compound  symmetry  system  theory  remark  result  experiment
tellurobismuthite (bismuth telluride)  -  ultrathin sheet, 1L nanosheet  r²SCAN+rVV10  -  valence band maximum below the vacuum level 5.64 eV  Bi2Te3 (R-3m): ionisation energy 5.3 eV (photoemission threshold)
TiVSi4  No. 38  -  DFT-PBEsol  -  ΔHf -0.52 eV per atom  -
GeSi2  P3m1  As substituting for Si (next to 4 Si), 1 in 16  PET-OMat-S (machine-learned potential)  -  energy of substitution 0.31 eV  -
ordered Ge0.25Si0.75O2  No. 5  silicon-site gallium (Ga_Si) (site 2 of 2), substituted fraction x = 1/6  DFT-PBE  -  net spin magnetisation per cell 0.999 μB; maximum local spin moment 0.135 μB  -
Co (cobalt)  No. 225  (110) facet, 6.1 Å thick  DFT-PBE  -  DOS within ~0.2 eV of EF 1.162 states/eV per atom; spin polarization ratio near the Fermi energy -75.85 %; maximum local spin moment 1.841 μB  -
CoAg  No. 187  (11-20) facet, 8.0 Å thick  DFT-PBE  -  total magnetic moment per atom 0.85 Bohr magnetons per atom  -
Y3ScIn2N6  No. 47  -  DFT-r2SCAN  doubtful: it includes the strain energy of another functional's geometry  ΔHf -1.31 eV per atom  -
ordered ScIn0.5Ga0.5O3  No. 146  -  MACE-MPA-0 (machine-learned potential)  -  B0 162 GPa  -
ordered Pt2Si0.75Ge0.25  No. 139  -  PET-OMat-S (machine-learned potential)  -  B0 195 GPa  -
Ag2CuSn  No. 11  (010) facet, 4.6 Å thick  PBEsol+D3(BJ)  -  vacuum work function 4.46 eV  -
YAl3N4  No. 12  (100) facet, 4.9 Å thick  MACE-MPA-0 (machine-learned potential)  -  E_surf 1.90 J/m2  -
In3Al3P3Sb2As  No. 157  -  DFT-r2SCAN  -  V/N 26.2 Å3/atom  -